[DFT (LDA)] yttria (Y2O3) [R-3c, rhombohedral] (remark: doubtful: it includes the strain energy of another functional's geometry): relative energy vs. the Ia-3 polymorph = 51.14 meV per atom